Q: What does r2SCAN give for PbAuSc (space group F-43m)?
A: The ΔEf is -0.68 eV/atom.

Q: What does r²SCAN+D3(BJ) give for Ga6ZnMg (space group P4/mmm) (remark: doubtful: it includes the strain energy of another functional's geometry)?
A: The ΔEf is 0.04 eV/atom.

Q: What does SevenNet-0 (machine-learned potential) give for AuZrAsO5 (space group C2/c)?
A: The ΔEf is -1.71 eV/atom.

Task: estimate the r2SCAN result for IrCdRbI4Cl2 (space group C2).
Answer: ΔEf -0.99 eV/atom

Q: What does SevenNet-l3i5 (machine-learned potential) give for ZrHf3CN3 (space group Pm-3m)?
A: The ΔEf is -1.63 eV/atom.

Q: What does r²SCAN+SOC give for Cu2Pt5Pd (space group I4/mmm)?
A: The ΔEf is -0.08 eV/atom.

Task: estimate the r²SCAN+rVV10 result for SnSi3 (space group C2/m).
Answer: ΔEf 0.13 eV/atom

Task: estimate the MS0 result for HfZr2SiO8 (space group I-42m).
Answer: ΔEf -3.49 eV/atom

Task: estimate the PET-OMat-S (machine-learned potential) result for Ga2In3Sb3Te3 (space group Pmm2).
Answer: ΔEf -0.21 eV/atom

Q: What does rMS-RPBEl give for B11 TiAu (space group P4/nmm)?
A: The ΔEf is -0.53 eV/atom.

Task: estimate the RPA@PBEsol result for RhPtMnHf (space group F-43m) (remark: doubtful: it includes the strain energy of another functional's geometry).
Answer: ΔEf -0.75 eV/atom

Q: What does optB86b-vdW give for AgNi4Sb (space group C2/m) (remark: doubtful: it includes the strain energy of another functional's geometry)?
A: The ΔEf is 0.04 eV/atom.

Q: What does vdW-DF3-opt2 give for BaGeF (space group R-3m)?
A: The ΔEf is -2.26 eV/atom.

Task: estimate the HSE06 result for LiIr2Y2 (space group Immm).
Answer: ΔEf -0.74 eV/atom

Task: estimate the HSE06+D3(BJ) result for P3S3O2 (space group I4/mmm).
Answer: ΔEf -0.14 eV/atom

Task: estimate the PET-OMAD-S+D3(BJ) (machine-learned potential) result for Hg4Br5ClI2 (space group Fmm2).
Answer: ΔEf -0.63 eV/atom